[PET-OMat-S+D3(BJ) (machine-learned potential)] ordered Hg0.5Cd0.5Se (space group Cm, no. 8), at 4 gigapascals: V/N = 27.2 Å³ per atom
[DFT-PBEsol] CdZr2Au3 (space group P4/mmm, no. 123): minimum optical phonon frequency ω_min at the Γ point (imaginary modes negative) = 52.91 cm-1
[TASK] KCaP (space group P4/nmm, no. 129): calculated minimum direct energy gap = 3.452 eV
[DFT-PBEsol] Sc3Pd2Cu (space group P4/mmm): V/N = 17.1 Å³ per atom
[r2SCAN+D3(BJ)-ATM] Rb2TlInO4 (space group P2/m, no. 10), +2% (010) biaxial strain: E_strain = 6.251 meV atom⁻¹, average in-plane stress (tensile positive) = 3.049 GPa
[DFT (r2SCAN)] osbornite (titanium mononitride), +3.6% shear deformation between [001] and [110]: resistivity ρ at 300 K = 16.6 micro-ohm cm; vs experiment: unstrained TiN (Fm-3m): resistivity = 21.7 μΩ cm (bulk)
[DFT (r2SCAN)] SrPdH6 (space group R-3m, no. 166), -2.25% [0001] uniaxial strain: V/N = 10.2 Å³ per atom
[hybrid DFT (HSE06)] C15 NbCo2, +2% (001) biaxial strain (remark: without LO-TO splitting): top zone-centre optical mode = 373 cm-1